First-principles data

r2SCANh run on HfCa2S4 (I4/mmm) finished: onset of strong absorption (10 per μm) = 2.837 eV, reflectance at 589 nm = 22.44 %, refractive index at 589 nm = 2.800, extinction coefficient at 589 nm = 0.017, refractive index at 193 nm = 1.891, extinction coefficient at 193 nm = 1.478
DFT (r2SCAN) run on GaNaO2 (R-3m) finished: onset of strong absorption (10 per μm) = 2.931 eV, reflectance at 589 nm = 13.00 %, refractive index at 589 nm = 2.119, extinction coefficient at 589 nm = 0.114, refractive index at 193 nm = 1.823, extinction coefficient at 193 nm = 0.435
evGW0@PBEsol run on La2Sr3O5Te (P4/mmm) finished: onset of strong absorption (10 per μm) = 4.127 eV, reflectance at 589 nm = 13.62 %, refractive index at 589 nm = 2.170, extinction coefficient at 589 nm = 0.001, refractive index at 193 nm = 2.385, extinction coefficient at 193 nm = 1.480
HLE17 run on RbIO3 (Pmn21), on the lattice of CsIO3 finished: onset of strong absorption (10 per μm) = 3.794 eV, reflectance at 589 nm = 10.18 %, refractive index at 589 nm = 1.937, extinction coefficient at 589 nm = 0.000, refractive index at 193 nm = 1.504, extinction coefficient at 193 nm = 0.636
B3PW91 run on TiK2F6 (Fm-3m) finished: onset of strong absorption (10 per μm) = 7.678 eV, reflectance at 589 nm = 3.687 %, refractive index at 589 nm = 1.475, extinction coefficient at 589 nm = 0.000, refractive index at 193 nm = 1.656, extinction coefficient at 193 nm = 0.000 [experiment: TiK2F6 (P-3m1): refractive index = 1.475 (at 589 nm)]
hybrid DFT (HSE06) run on SrHgF4 (P4/mmm) finished: onset of strong absorption (10 per μm) = 5.747 eV, reflectance at 589 nm = 4.559 %, refractive index at 589 nm = 1.543, extinction coefficient at 589 nm = 0.000, refractive index at 193 nm = 1.740, extinction coefficient at 193 nm = 0.322
DFT (r2SCAN) run on ZnMg5O6 (P-6m2) finished: onset of strong absorption (10 per μm) = 5.043 eV, reflectance at 589 nm = 7.380 %, refractive index at 589 nm = 1.746, extinction coefficient at 589 nm = 0.000, refractive index at 193 nm = 1.865, extinction coefficient at 193 nm = 0.312
DFT (PBEsol) run on NaIO3 (Pmn21) finished: onset of strong absorption (10 per μm) = 3.045 eV, reflectance at 589 nm = 16.55 %, refractive index at 589 nm = 2.372, extinction coefficient at 589 nm = 0.029, refractive index at 193 nm = 1.576, extinction coefficient at 193 nm = 1.039 [experiment: NaIO3 (orthorhombic, Pnma): refractive index = 1.74 (at 589 nm, greatest principal value)]
DD-r2SCANH run on BiTaO4 (C2) finished: onset of strong absorption (10 per μm) = 5.302 eV, reflectance at 589 nm = 13.66 %, refractive index at 589 nm = 2.172, extinction coefficient at 589 nm = 0.000, refractive index at 193 nm = 2.880, extinction coefficient at 193 nm = 1.436
DFT (r2SCAN) run on LuSeCl (F-43m) finished: onset of strong absorption (10 per μm) = 3.650 eV, reflectance at 589 nm = 18.76 %, refractive index at 589 nm = 2.528, extinction coefficient at 589 nm = 0.000, refractive index at 193 nm = 2.192, extinction coefficient at 193 nm = 1.457
B1WC run on Li2SrPbAs2 (P-3m1), on the lattice of Li2SrPbSb2 finished: onset of strong absorption (10 per μm) = 1.527 eV, reflectance at 589 nm = 51.58 %, refractive index at 589 nm = 5.388, extinction coefficient at 589 nm = 1.923, refractive index at 193 nm = 1.238, extinction coefficient at 193 nm = 1.692
TASK run on Cs2OsZnC6N6 (Fm-3m) finished: onset of strong absorption (10 per μm) = 5.364 eV, reflectance at 589 nm = 8.313 %, refractive index at 589 nm = 1.810, extinction coefficient at 589 nm = 0.000, refractive index at 193 nm = 1.967, extinction coefficient at 193 nm = 1.263
HSEsol run on Cs2HgTe2 (I4/mmm) finished: onset of strong absorption (10 per μm) = 3.393 eV, reflectance at 589 nm = 12.75 %, refractive index at 589 nm = 2.111, extinction coefficient at 589 nm = 0.000, refractive index at 193 nm = 1.774, extinction coefficient at 193 nm = 0.947
DFT (r2SCAN) run on CuNaF2 (P63/mmc) finished: onset of strong absorption (10 per μm) = 4.707 eV, reflectance at 589 nm = 6.421 %, refractive index at 589 nm = 1.664, extinction coefficient at 589 nm = 0.125, refractive index at 193 nm = 1.707, extinction coefficient at 193 nm = 0.480
MS0 run on IrNaRb2O6 (Fm-3m) finished: onset of strong absorption (10 per μm) = 1.440 eV, reflectance at 589 nm = 55.14 %, refractive index at 589 nm = 2.720, extinction coefficient at 589 nm = 3.227, refractive index at 193 nm = 2.229, extinction coefficient at 193 nm = 0.262
DSH run on BiPbO2I (I4mm) finished: onset of strong absorption (10 per μm) = 3.579 eV, reflectance at 589 nm = 19.04 %, refractive index at 589 nm = 2.549, extinction coefficient at 589 nm = 0.000, refractive index at 193 nm = 2.572, extinction coefficient at 193 nm = 1.876
DD-RSH-CAM run on SrLiAs (P63/mmc) finished: onset of strong absorption (10 per μm) = 2.777 eV, reflectance at 589 nm = 28.39 %, refractive index at 589 nm = 3.274, extinction coefficient at 589 nm = 0.139, refractive index at 193 nm = 1.749, extinction coefficient at 193 nm = 1.895
hybrid DFT (HSE06) run on AgNbO3 (P4mm) finished: onset of strong absorption (10 per μm) = 4.188 eV, reflectance at 589 nm = 15.41 %, refractive index at 589 nm = 2.293, extinction coefficient at 589 nm = 0.000, refractive index at 193 nm = 2.358, extinction coefficient at 193 nm = 1.425
mBJ run on 3R delafossite CuYO2 finished: onset of strong absorption (10 per μm) = 2.936 eV, reflectance at 589 nm = 15.13 %, refractive index at 589 nm = 2.273, extinction coefficient at 589 nm = 0.000, refractive index at 193 nm = 1.929, extinction coefficient at 193 nm = 0.301
mBJ run on BeO (P42/mnm) finished: onset of strong absorption (10 per μm) = 10.02 eV, reflectance at 589 nm = 5.009 %, refractive index at 589 nm = 1.577, extinction coefficient at 589 nm = 0.000, refractive index at 193 nm = 1.660, extinction coefficient at 193 nm = 0.000 [experiment: BeO (hexagonal, P63mc): refractive index = 1.72 (at 589 nm)]
mBJ run on InKF2Cl2 (P4/mmm) finished: onset of strong absorption (10 per μm) = 7.097 eV, reflectance at 589 nm = 3.441 %, refractive index at 589 nm = 1.456, extinction coefficient at 589 nm = 0.000, refractive index at 193 nm = 1.679, extinction coefficient at 193 nm = 0.051
hybrid DFT (HSE06) run on NaAgGa2O4 (R-3m), 2 + 2 superlattice finished: onset of strong absorption (10 per μm) = 4.222 eV, reflectance at 589 nm = 13.49 %, refractive index at 589 nm = 2.161, extinction coefficient at 589 nm = 0.000, refractive index at 193 nm = 1.873, extinction coefficient at 193 nm = 1.369
hybrid DFT (HSE06) run on LiYO2 (R-3m) finished: onset of strong absorption (10 per μm) = 5.861 eV, reflectance at 589 nm = 7.255 %, refractive index at 589 nm = 1.737, extinction coefficient at 589 nm = 0.000, refractive index at 193 nm = 2.137, extinction coefficient at 193 nm = 0.491
DFT (r2SCAN) run on TlSb2O4Br (P4/mmm) finished: onset of strong absorption (10 per μm) = 2.388 eV, reflectance at 589 nm = 24.43 %, refractive index at 589 nm = 2.954, extinction coefficient at 589 nm = 0.042, refractive index at 193 nm = 1.894, extinction coefficient at 193 nm = 2.173
DFT (r2SCAN) run on YSbO2F2 (P-4m2) finished: onset of strong absorption (10 per μm) = 3.508 eV, reflectance at 589 nm = 16.13 %, refractive index at 589 nm = 2.342, extinction coefficient at 589 nm = 0.000, refractive index at 193 nm = 2.253
hybrid DFT (HSE06) run on YAuO2 (R-3m) finished: onset of strong absorption (10 per μm) = 3.744 eV, reflectance at 589 nm = 14.05 %, refractive index at 589 nm = 2.199, extinction coefficient at 589 nm = 0.000, extinction coefficient at 193 nm = 0.604